* Ru (0001), bare, reaction EtSH → C2H5S* + H* (by C-H scission; EtSH = ethanethiol), 1.01 nm² supercell: r2SCAN+rVV10 (remark: this method missed its lab check on barriers; a lower path may exist) activation barrier from the adsorbed state 0.57 eV, E_TS relative to the separated reactants -1.37 eV
* SiO₂(101) surface (α-cristobalite) bearing 4.9 OH/nm² as single silanols, reaction O-MoCl4* + AlHMe2 → O-MoHCl3* + AlMe2Cl (ligand swap with a co-reactant; following O-H* + MoCl5 → O-MoCl4* + HCl; the grafted Mo is bonded to one O of the surface), 1.63 nm² surface cell: rev-vdW-DF2//r2SCAN+rVV10 (remark: not checked against measurements; a lower path may exist) activation energy from the adsorbed state 0.10 eV, E_TS relative to separated reactants -1.45 eV, E_a,rev (from adsorbed products) 0.25 eV, max(E_j − E_i) over all states i and later states j of the reaction path, including the desorbed state 1.00 eV
* hydrogen-terminated silicon (111) with one Si-H bond per top-layer atom, etch step (*Si)Si(OH)3 + H2O(g) → *SiH + Si(OH)4(g) (H2O breaking the last Si-Si back bond; once the site has reacted with 2 H2O), 1.15 nm² surface cell: r2SCAN+rVV10 (remark: this method missed its lab check on barriers) activation energy from the adsorbed state 1.39 eV, TS energy relative to isolated reactants 0.87 eV
* Al₂O₃(0001) (α phase, bare surface), etch step *OH + *OH → *O + H2O(g) (H2O forming from OH and a neighbouring OH; once the site has reacted with 2 HCl), 1.37 nm² surface cell: r2SCAN+rVV10 (remark: not checked against measurements; the initial surface may have a lower form) ΔE‡ 1.53 eV, reverse activation barrier relative to the adsorbed products 0.03 eV, largest cumulative energy rise from any state to a later one on the reaction and desorption pathway 2.89 eV
* β-Si₃N₄(0001) with surface group densities of 6.0 nm⁻² for NH₂ and 6.0 nm⁻² for NH, etch step (*N)2SiF2 + HF(g) + MeOH(g) → (*N)SiF3 + *NH + CH3OH(g) (HF breaking the Si-N back bond, with MeOH as the proton's relay; once the site has reacted with 1 HF; the site also has a dative bond to *NH2), 1.50 nm² surface cell: rev-vdW-DF2//r2SCAN+rVV10 (remark: r2SCAN+rVV10 missed its lab check on barriers; a lower adsorbed state, with the proton already passed, may exist; a lower path may exist) activation energy from the adsorbed state 1.13 eV
* clean TiN(100) surface, reaction [C4H7O]* + Mo(PhEt)2 → [C4H7O]Mo(PhEt)* + PhEt (Mo(PhEt)2 = bis(ethylbenzene)molybdenum) at a full inhibitor layer of butanal (bound by butanal → C4H7O* + ½ H2; 5.6 per nm²), 1.78 nm² supercell: r2SCAN+rVV10 (remark: not checked against measurements; a higher saddle may lie on the way; from a constrained structure, not a true saddle; its electronic state is in doubt) activation barrier from the adsorbed state 4.73 eV
* bare Si(001)-2×1 slab with Ge substituted for all Si in the three topmost layers, reaction SiH3CH3(g) → SiH2CH3* + H* (dissociative adsorption) at the two atoms of one dimer (bare Ge and bare Ge), 2.36 nm² surface cell: HSE06-D3(BJ)//r2SCAN+rVV10 (remark: r2SCAN+rVV10 missed its lab check on barriers) activation energy from the adsorbed state 0.65 eV, E_TS relative to separated reactants 0.07 eV, reverse barrier 1.77 eV, E_a,overall (largest energy increase from any state to a later one) 0.65 eV
* hydroxylated monoclinic ZrO2(-111), with 4.5 bridging OH per nm², reaction BuPO3H2 → O2P(OH)Bu* + H* (by O-H scission; BuPO3H2 = butylphosphonic acid), 1.33 nm² cell: ωB97M-V//r2SCAN+rVV10 (remark: r2SCAN+rVV10 missed its lab check on barriers; a lower path may exist; includes a rearrangement of the surface) activation barrier from the adsorbed state 0.02 eV
* clean GaAs(001)-(2×4)β2, reaction PH3(g) → PH2* + H* (dissociative adsorption; PH2 goes to the Ga atom and H to the As atom) at a threefold atom at the trench's edge and the dimer atom that it bears (bare Ga and bare As), 2.55 nm² surface cell: ωB97M-V//r2SCAN+rVV10 (remark: r2SCAN+rVV10 missed its lab check on barriers) activation energy from the adsorbed state 1.52 eV, E_TS relative to separated reactants 0.72 eV, reverse barrier 1.55 eV
* bare monoclinic HfO2(-111), etch step Cl2(g) → Cl (on 1 Hf and 1 O) + Cl (on 1 Hf) (Cl2 breaking its Cl-Cl bond), 1.31 nm² cell: r2SCAN+rVV10 (remark: not checked against measurements; a higher saddle may lie on the way; the saddle covers only a later part of the step) activation energy from the adsorbed state 0.16 eV, transition state energy with respect to the separated reactants -0.61 eV
* H-terminated Ge(001)-(2×1) except at the reaction site, reaction H2O(g) → OH* + H* (dissociative adsorption) at the two atoms of one dimer (bare Ge and bare Ge), 2.56 nm² surface cell: RPBE//r2SCAN+rVV10 (remark: r2SCAN+rVV10 missed its lab check on barriers) activation energy from the adsorbed state 0.83 eV, E_TS relative to separated reactants 0.62 eV, reverse barrier 1.39 eV